Sb4Se3 [No. 166], 3 GPa
functional: rVV10
remark: without LO-TO splitting
highest zone-center phonon: 187 cm⁻¹

HgPd2Pt2 [No. 71]
functional: r2SCAN+D3(BJ)
density of states within about 0.2 eV of the Fermi level: 1.061 states/eV per atom

Ba2NF [No. 166], 2 GPa
functional: HSE
calculated band gap: 1.83 eV

PdSi2 [Fm-3m], on the lattice of NiSi2
functional: vdW-DF-C09
density of states within about 0.2 eV of the Fermi level: 0.272 states/eV per atom
mean Fermi velocity: 6.753 10⁵ m/s

ZnCd2Mg2Se5 [No. 44]
functional: CAM-B3LYP+SOC
calculated band gap: 4.68 eV

CuAuPt4 [No. 123]
functional: GGA-PBEsol
formation energy: -0.02 eV per atom

SnHf2SiO8 [Immm]
functional: GGA-PBEsol
hole mass (harmonic mean over directions): 1.619 m_e
shear modulus (Hill average): 99.87 GPa
Young's modulus (Hill average): 260.4 GPa
Poisson's ratio (Hill average): 0.304
longitudinal speed of sound in a polycrystal: 6.736 km/s

wakefieldite (VYO4), (001) biaxial strain, ε = -3%
functional: CHGNet 0.3.0 (machine-learned potential)
energy relative to the unstrained cell: 16.01 meV/atom
mean in-plane stress, positive in tension: -6.434 GPa

NiGaO3 [P63/mmc], +1% biaxial strain in the (11-20) plane, other dimensions held
functional: HSE
largest spin moment on one atom: 1.113 μB
energy relative to the unstrained cell: -35.21 meV/atom
mean in-plane stress, positive in tension: 1.284 GPa

Bi2Ti4Sb5As [No. 38], (010) biaxial strain, ε∥ = +2.4%, ε⊥ = 0
functional: GGA-PBEsol
lowest optical phonon at the zone centre (negative if imaginary): 60.29 cm⁻¹

CuRhScSi2 [No. 22]
functional: PET-MAD-S 1.6 (machine-learned potential)
volume: 14.9 Å³ per atom

Au2Fe2La3 [No. 12]
functional: GGA-PBEsol
calculated band gap: 0.00 eV